{"formula": "tetragonal Ag3AuBi3Cr16NaO56", "sg": "#79", "case": "gap: HSE06", "xc": "the Bethe-Salpeter equation (on r2SCAN's bands)", "E_b^BSE (lowest singlet exciton) [eV]": 0.451, "ΔE_ST [meV]": 16.1}
{"formula": "TaWCN", "sg": "Pmm2", "case": "(101) surface", "xc": "r2SCAN meta-GGA", "surface energy γ [J m-2]": 3.57}
{"formula": "orthorhombic ReW3", "sg": "#65", "xc": "r2SCAN meta-GGA", "formation energy per atom [eV atom⁻¹]": 0.06}
{"formula": "orthorhombic AlBa3H2NO3", "sg": "#42", "case": "(110) surface", "xc": "band alignment in G0W0 (on r2SCAN's bands)", "remark": "a learned potential puts a cut that couldn't be used 0.07 J/m² lower", "IP (G0W0, most stable surface) [eV]": 5.51, "G0W0 electron affinity [eV]": 0.29}
{"formula": "trigonal N12Na3W7", "sg": "#162", "xc": "r2SCAN meta-GGA", "total magnetic moment per atom [μB per atom]": 0.00}
{"formula": "AuTh2Nb3O12", "sg": "C2/c", "xc": "r2SCAN meta-GGA", "total magnetic moment per atom [μB per atom]": 0.00}
{"formula": "orthorhombic InMgSbTe", "sg": "#24", "xc": "r2SCAN+rVV10", "formation energy per atom [eV atom⁻¹]": -0.50}
{"formula": "monoclinic KNbTe2", "sg": "#8", "xc": "r2SCAN+rVV10", "cell volume per atom [Å³ per atom]": 29.0}